Computed values

Formula, Symmetry, Case, Functional, Remark, Result
Vernier-phase F9O6Y7, -, -, DFT (r2SCAN), -, formation energy per atom -4.2 eV/atom
Ir2PtSb3TaY2(116) slab, I-4m2, -, DFT (r2SCAN), -, surface energy γ 1.5 J m⁻²
CaH6O6Sn2, R-3, -, "HSE06 with spin-orbit coupling where it matters, at 300 K", -, HSE06 hole DOS mass 0.88 m0
Cu2CdP8, C2/c, -, r2SCAN+rVV10, -, "Λ_50 at 300 K (phonon BTE, r2SCAN) 9.1 nm; four-phonon contribution to the total scattering rate of heat-carrying phonons at 300 K (BTE, r2SCAN) 22.5 %"
Ge4S5, C2/m, -, "r2SCAN+rVV10, from the Fermi surface", -, average Drude plasma frequency 3.21 eV
Bi3O7Sb, P-1, -, DFT (r2SCAN), -, net magnetic moment μ 0.0 μB per atom
CoRhSe3, Pna21, -, hybrid DFT (HSE06), -, theoretical minimum vertical gap between the valence and conduction bands 0.32 eV
vanadium(II) oxide, P63/mmc, temperature: 300, r2SCAN+U, without scattering by spins, "phonon thermal conductivity κ_ph in the direction where it is highest, from the Boltzmann equation with r2SCAN+U at 300 K 60.75 W/mK; average κ_L at 300 K without isotope scattering (r2SCAN+U, phonon BTE) 57.44 W/mK; lattice thermal conductivity along the a axis at 300 K from the Boltzmann transport equation with r2SCAN+U 55.74 W/mK; lattice contribution to the thermal conductivity along b at 300 K (Peierls–Boltzmann equation, r2SCAN with a Hubbard U correction) 55.74 W/mK; κ_ph ∥ c (300 K, BTE, r2SCAN with Hubbard U) 60.75 W/mK"
AsPPd, Cc, -, DFT (r2SCAN), -, formation energy per atom -0.4 eV/atom
BaLi2Te6Y4, P3m1, -, DFT (r2SCAN), -, modulus of rigidity 25 GPa; Young's modulus 63 GPa
NiSnO3, R-3, temperature: 300, Boltzmann equation in r2SCAN+rVV10, -, "mean fractional phonon linewidth at T = 300 K from r²SCAN Boltzmann transport calculations 1.30 %; off-diagonal fraction κ_OD/κ_L at 300 K (BTE, r2SCAN) 2.00 %"
Ga3InS4, Cmce, -, hybrid DFT (HSE06), -, theoretical band gap E_g 2.2 eV
HgZnTe2, Pna21, -, r2SCAN+rVV10, -, net magnetic moment μ 0.0 μB per atom
BeGaAsTe, Pmn21, -, r2SCAN+rVV10, -, cell volume per atom 22 Å^3/atom
Ag2NbSbO6, R-3, -, DFT (r2SCAN), -, net magnetic moment μ 0.0 μB per atom
BaPd5Sb4, P4/n, -, DFT (r2SCAN), -, formation energy per atom -0.6 eV/atom
BaWO3F2, P21, "gap: HSE06, wavelength: 355, thickness: 500", "r2SCAN with independent particles and HSE06's gap, where absorption reaches 1 per μm", "by direct transitions alone, 0.06 eV above the indirect gap", photon energy at α = 1 × 10⁴ cm⁻¹ 5.13 eV
AgHg2GaSe4, I-42m, -, HSE06+D3, -, formation energy per atom -0.4 eV/atom
Al9DyNi3(10-10) slab, R32, NM calculation, DFT (r2SCAN), -, surface energy γ 1.6 J m⁻²
BCuNb2Se2, P3m1, -, DFT (r2SCAN), -, cell volume per atom 16 Å^3/atom
BaHg3O12Ti4, Im-3, -, r2SCANh, without LO-TO splitting, highest-frequency Γ mode without LO–TO splitting 727 cm^-1
InNi4Sc, F-43m, -, DFT (r2SCAN), -, net magnetic moment μ 0.0 μB per atom
AsCsPb, P63mc, -, perturbation theory (r2SCAN), -, ε_∞ used in AMSET 10.1
AlNbO6Ti(210) slab, P42nm, -, DFT (r2SCAN), -, surface energy γ 1.3 J m⁻²